Crystal  Space group  Functional  Remark  Result
InAsSe3  R-3  r²SCAN+rVV10  -  mean surface energy of the equilibrium morphology 0.23 J/m^2; surface area fraction of the dominant form on the equilibrium crystal shape 36 %; flatness of the equilibrium crystal habit 1.45; crystal elongation from the Wulff construction 1; Wadell sphericity of the Wulff polyhedron 0.92; 5 nm particle formation energy -0.257 eV atom⁻¹
rhombohedral ZnFe$_2$O$_4$  R$\bar{3}$, No. 148  r²SCAN+U  with most of the surface rearranged  mean surface energy of the equilibrium morphology 1.14 J/m^2; surface area fraction of the dominant form on the equilibrium crystal shape 37 %; flatness of the equilibrium crystal habit 1; crystal elongation from the Wulff construction 1.23; Wadell sphericity of the Wulff polyhedron 0.94; 5 nm particle formation energy -1.533 eV atom⁻¹
orthorhombic Zr$_3$(CN$_2$)N$_3$  Pmmm, No. 47  DFT-r2SCAN  -  mean surface energy of the equilibrium morphology 0.97 J/m^2; surface area fraction of the dominant form on the equilibrium crystal shape 46 %; flatness of the equilibrium crystal habit 1.07; crystal elongation from the Wulff construction 1.07; Wadell sphericity of the Wulff polyhedron 0.86; 5 nm particle formation energy -1.170 eV atom⁻¹
rhombohedral KAlTi$_2$N$_4$  R$\bar{3}$m, No. 166  r²SCAN+rVV10  -  mean surface energy of the equilibrium morphology 1.11 J/m^2; surface area fraction of the dominant form on the equilibrium crystal shape 67 %; flatness of the equilibrium crystal habit 1.37; crystal elongation from the Wulff construction 1; Wadell sphericity of the Wulff polyhedron 0.84; 5 nm particle formation energy -1.350 eV atom⁻¹
hexagonal BaRuO$_3$  P6$_3$/mmc, No. 194  DFT-r2SCAN  -  mean surface energy of the equilibrium morphology 0.72 J/m^2; surface area fraction of the dominant form on the equilibrium crystal shape 65 %; flatness of the equilibrium crystal habit 1; crystal elongation from the Wulff construction 2.35; Wadell sphericity of the Wulff polyhedron 0.85; 5 nm particle formation energy -1.925 eV atom⁻¹
hexagonal LaCu$_9$Cd$_2$  P6$_3$/mmc, No. 194  DFT-r2SCAN  -  mean surface energy of the equilibrium morphology 1.30 J/m^2; surface area fraction of the dominant form on the equilibrium crystal shape 32 %; flatness of the equilibrium crystal habit 1; crystal elongation from the Wulff construction 1.04; Wadell sphericity of the Wulff polyhedron 0.97; 5 nm particle formation energy 0.041 eV atom⁻¹
rhombohedral Li$_3$ThSnAs$_3$  R$\bar{3}$m, No. 166  r²SCAN+rVV10  -  mean surface energy of the equilibrium morphology 0.55 J/m^2; surface area fraction of the dominant form on the equilibrium crystal shape 42 %; flatness of the equilibrium crystal habit 1.69; crystal elongation from the Wulff construction 1; Wadell sphericity of the Wulff polyhedron 0.82; 5 nm particle formation energy -0.794 eV atom⁻¹
trigonal Nb$_7$N$_9$  P3$_1$21, No. 152  DFT-r2SCAN  -  mean surface energy of the equilibrium morphology 1.49 J/m^2; flatness of the equilibrium crystal habit 1; crystal elongation from the Wulff construction 1.01; 5 nm particle formation energy -1.072 eV atom⁻¹
trigonal Hf$_5$PbSnB$_8$  P3m1, No. 156  DFT-r2SCAN  -  mean surface energy of the equilibrium morphology 0.78 J/m^2; surface area fraction of the dominant form on the equilibrium crystal shape 79 %; flatness of the equilibrium crystal habit 6.81; crystal elongation from the Wulff construction 1; Wadell sphericity of the Wulff polyhedron 0.53; 5 nm particle formation energy -0.712 eV atom⁻¹
BaSi2O5  Pnma  DFT-r2SCAN  -  mean surface energy of the equilibrium morphology 0.90 J/m^2; surface area fraction of the dominant form on the equilibrium crystal shape 51 %; flatness of the equilibrium crystal habit 1.99; crystal elongation from the Wulff construction 1.13; Wadell sphericity of the Wulff polyhedron 0.82; 5 nm particle formation energy -3.051 eV atom⁻¹
CaSnAs  P4/nmm  r²SCAN+rVV10  -  mean surface energy of the equilibrium morphology 0.54 J/m^2; surface area fraction of the dominant form on the equilibrium crystal shape 62 %; flatness of the equilibrium crystal habit 1.23; crystal elongation from the Wulff construction 1; 5 nm particle formation energy -0.745 eV atom⁻¹
trigonal LaC$_3$O  P$\bar{3}$m1, No. 164  r²SCAN+rVV10  -  mean surface energy of the equilibrium morphology 1.26 J/m^2; flatness of the equilibrium crystal habit 2.12; crystal elongation from the Wulff construction 1; Wadell sphericity of the Wulff polyhedron 0.85; 5 nm particle formation energy -1.171 eV atom⁻¹